Simulation summary

Compound & Space group & Case & Method & Result & measured \\
\hline
Ge1 N8 Pb1 Si3 Sn1 & No. 6 & - & GGA-PBE & ρ_calc 5.467 g cm⁻³; avg. NN distance r_NN 1.812 angstrom; lattice constant a 7.984 angstrom; lattice constant b 3.129 angstrom; unit-cell parameter c 8.118 angstrom; lattice angle β of the conventional cell 117.0 deg & - \\
LiNbO3-type MgSiO3 & - & (11-20) slab, 7.3 Å thick film & GGA-PBEsol & EA 3.16 eV & - \\
C3 Ge2 Pb1 & - & free-standing 2D crystal, +1.2% in-plane biaxial strain & optB88-vdW & DOS within ~0.4 eV of E_F 0.168 states/eV per atom & - \\
ordered AlSb0.75As0.25 & No. 215 & - & PBE+D3(BJ) & calculated band-gap energy 0.77 eV & - \\
Sb2 Te3 & - & free-standing 2D crystal & GGA-PBE & EA 4.19 eV & - \\
Mo1 S1 Se3 W1 & No. 156 & neutral vacant Se site (Va_Se) (site 3 of 3), 24-atom simulation cell & LDA & calculated energy gap between occupied and unoccupied states 0.000 eV & - \\
Au1 Mn1 & No. 221 & - & GGA-PBEsol & DOS within ~0.4 eV of E_F 0.592 states/eV per atom; maximum site-projected spin moment 3.753 Bohr magnetons & Au1 Mn1 (CsCl type, tetragonally distorted at room temperature, P4/mmm): ordered moment = 4.6 μB (for Mn, extrapolated to 0 K) \\
Al1 N4 Sc2 Y1 & No. 160 & - & GGA-PBE & ΔE_f -1.57 eV per atom & - \\